Within PET-OMAD-S (machine-learned potential), B4 V1 Zr2 (Immm) (using the Ta₂VB₄ cell parameters) is found to have a lowest optical-branch frequency at the BZ center (negative for an imaginary mode) of 202.6 cm-1.